With mBEEF, we obtain for a neutral H interstitial in CaSc2Pd2 (space group P4/mbm) (30-atom cell) a DOS within ~0.4 eV of E_F of 0.745 states/eV per atom. With hybrid DFT (HSE06), we obtain for a neutral Zn vacancy in ZnRh₅Mg₄ (space group P4/mmm) (40-atom supercell) a DOS within ~0.4 eV of E_F of 0.422 states/eV per atom. Calculations on substitutional Ni on the Au site in AgAuHf (space group P4/nmm) (site fraction 1/8) with MS-B86bl yield a DOS within ~0.4 eV of E_F of 0.424 states/eV per atom. Calculations on substitutional Mn on the Cu site in Al₆CuRu₃ (space group C2) (site fraction 1/4) with rev-vdW-DF2 yield a DOS within ~0.4 eV of E_F of 0.365 states/eV per atom. Calculations on FeRh4PtGa2 (space group P4/mmm) with DFT (r2SCAN) yield a DOS within ~0.4 eV of E_F of 0.676 states/eV per atom, a spin polarization P close to the Fermi level of 9.97 % and a maximum site-projected spin moment of 3.360 μ_B. With DFT (LDA), we obtain for V substituting for Ti (next to 8 Al, 1 Ta and 3 Ti) in Ti5TaAl6 (space group Cmmm) (1 in 15) a DOS within ~0.4 eV of E_F of 0.804 states/eV per atom. Calculations on a neutral Ru vacancy in RuBa₃N₃ (space group P6₃/m) (28-atom supercell) with hybrid DFT (HSE06) yield a DOS within ~0.4 eV of E_F of 0.526 states/eV per atom. With r²SCAN+SOC, we obtain for CdSn₂TeS₂ (space group Cmcm) a DOS within ~0.4 eV of E_F of 0.086 states/eV per atom.